When ReW3SiN3 (space group P-3m1) is calculated with DFT (r2SCAN), the volume is 12.0 Å³ per atom. When MnCd4S5 (space group R3m) is calculated with DFT (r2SCAN), the volume is 24.6 Å³ per atom. We ran DFT (PBE) on BaF2 (space group I4/mmm) and found that its density is 5.59 g/cm³, its energy above competing phases is 260 meV/atom and its cohesive energy is 5.03 eV/atom. In experiments on BaF2 (Fm-3m), the cohesive energy is 367.4 kcal/mol, or 5.311 eV per atom. In experiments on BaF2 (fluorite, Fm-3m), the density is 4.89 g/cm³ (single crystal). When CdNa2S2 (space group Ibam) is calculated with DFT (r2SCAN), the volume is 23.7 Å³ per atom. When NiMgO2 (space group P2/m) is calculated with r2SCAN+U, the density is 5.18 g/cm³ and the energy above competing phases is 8 meV/atom. We ran DFT (PBE) on MgIn2Ga (space group P4/nmm) and found that its formation energy is -0.05 eV per atom. When FeSb2 (space group I4/mcm) is calculated with DFT (r2SCAN), the formation energy is 0.25 eV per atom. Experimentally, FeSb2 (Pnnm) has a formation enthalpy of -15.1 kJ/mol, or -0.0522 eV/atom (298 K). When VPSe3 (space group C2/m) is calculated with DFT (r2SCAN), the formation energy is -0.61 eV per atom. We ran r2SCAN+U, with Eu²⁺ and U = 5 eV on TaYEu2O6 (space group R-3) and found that its band gap with the 4f electrons by r2SCAN+U is 2.07 eV. We ran DFT (r2SCAN) on cubic antiperovskite BiBa3N and found that its computed band gap is 0.14 eV. We ran DFT (r2SCAN) on Cu2GdI5 (space group C2) and found that its largest atomic moment is 7.00 μB, its magnetisation is 0.29 T and its lead of parallel spins over the best other order is 0.0 meV per magnetic atom. When La7As8 (space group R-3) is calculated with DFT (r2SCAN), the volume is 30.0 Å³ per atom.